DFT results

compound & system & theory & remark & result \\
\hline
splitting of surface-bound NH$_{3}$ into surface-bound NH$_{2}$ and H on the molybdenum (110) surface already carrying 2.3 cyclopentadienyl ligands per square nanometer & 1.75 nm² cell & harmonic transition-state theory on optB88-vdW//rev-vdW-DF2 & the same calculation in rev-vdW-DF2 missed its lab check on clean surfaces' barriers; any barrier to entering the layer is left out & log₁₀ of the reaction probability per gas-surface collision at 300 °C, without blocking by the layer -0.8 \\
amorphous In-Ga-Zn-O (In:Ga:Zn = 4:1:1) & Ga atom (bonded to 5 O; 3.79 Å from the defect) at an O vacancy holding one H (charge -1; as H on metal; the missing O was bonded to 2 In and 1 Ga; nearest metals In at 1.7 Å, In at 1.8 Å, In at 2.1 Å, In at 3.0 Å and In at 3.6 Å) & LAK on r2SCAN geometries & such values missed their lab check; a learned potential made the glass; it may ionize in a larger cell; metals trap two of the electrons, and in HSE06 such forms are almost never as stable as charge +1 & quadrupole interaction constant C_Q of the ⁷¹Ga nucleus -6.6 MHz \\
pristine (100) surface of TiN & reaction [C4H10O3Si]H* + MoCl5 → [C4H10O3Si]MoCl4* + HCl at a full inhibitor layer of butyltrihydroxysilane (bound by Si(nBu)(OH)3 → SiC4H11O3* + ½ H2; 5.6 per nm²), less one molecule per cell,, 1.78 nm² cell, gas at 10 Pa & transition-state theory on optB88-vdW//r2SCAN+rVV10 & not checked against measurements; with estimated vibrations & lg(k$_{rev}$/s⁻¹), T = 400 °C 9.3; log10 of the reaction probability per impingement at T = 400 °C -9.4 \\
the reaction CH2NH2* → CH2NH* + H* on W(110) & - & non-spin-polarized r2SCAN+rVV10//rev-vdW-DF2 in VASP & the same calculation in rev-vdW-DF2 missed its lab check; these minima needn't be the lowest & forward energy barrier measured from the nearest reactant-side minimum along the reaction path 0.937 eV; transition-state energy relative to the local minimum just after it on the reaction path 1.730 eV \\